DFT results

## TlRu(PO4)2 [R-3]
DFT (r2SCAN) results
Ru-site μ_spin magnitude (incl. SOC): 1.49 Bohr magnetons

## MgAl2SnO6 [R3]
DFT (r2SCAN) results
r2SCAN Eg w/o SOC: 4.13 eV